DFT results

formula & symmetry & system & theory & result \\
\hline
As3Ge2PZn2 & P1 & +2% strain applied along the [100] axis & DFT-PBEsol & elastic strain energy 2.568 meV per atom; σ_uniaxial (tensile > 0) 1.996 GPa \\
CoNi9Pt2 & P-3m1 & (0001) plane strained biaxially by -0.5% & EAM (force field) & elastic strain energy 0.687 meV per atom; half-trace of the in-plane stress tensor (compression negative) -1.992 GPa \\
CaF6In & Fm-3m & (001) plane strained biaxially by -1.5% & MACE-MPA-0 (machine-learned potential) & elastic strain energy 1.550 meV per atom; half-trace of the in-plane stress tensor (compression negative) -0.825 GPa \\
brownmillerite-type In2O5Sr2 & - & (100) plane strained biaxially by -1.6% & DFT-r2SCAN & elastic strain energy 4.422 meV per atom; half-trace of the in-plane stress tensor (compression negative) -2.703 GPa \\